First-principles data

## transition state in the aqueous cleavage of the Si-N bond of Si(CH3)3-NHSiH3 (a cluster model of SiCN) by water (helped by H3PO4), 3 further explicit waters, etchant at 1 mol/L, direct path with no adduct; at this point: Si-O forms, Si-N breaks and H transfer
B3LYP-D4/C-PCM results
Si-N bond distance (bond to the leaving group): 2.733 angstrom
imaginary frequency magnitude: 90 cm⁻¹
forming Si–O bond distance: 1.828 angstrom
angle between the incoming and leaving groups at the reaction center: 178 deg

## third activated complex formed as water breaks the Si–N bond of Si(NHSiH3)2F-NHSiH3 (a cluster mimicking silicon nitride) with the help of NH3 in an aqueous medium, 3 further explicit waters, etchant at 1 mol/L, associative path; at this point: Si-N breaks
B3LYP-D4/C-PCM results
Si-N bond distance (bond to the leaving group): 2.615 angstrom
imaginary frequency magnitude: 86 cm⁻¹